Computed values

Crystal; Case; Theory; Remark; Reaction energy (from the separated reactants to the separated products) [eV]
Si0.5Ge0.5(100)-(2×1) surface, each dimer atom capped by one Cl; "etch step (*Si)GeCl3 + Cl2(g) → *SiCl + GeCl4(g) (Cl2 breaking the last Ge-Si back bond; once the site has reacted with 2 Cl2), at a site where one Ge atom starts bonded to Cl at 2.17, Cl at 2.17, Cl at 2.17, Si at 2.52 Å, 1.22 nm² cell"; RPBE//r2SCAN+rVV10; "not checked against measurements; includes the strain of a crowded layer; one random arrangement of the alloy"; -4.44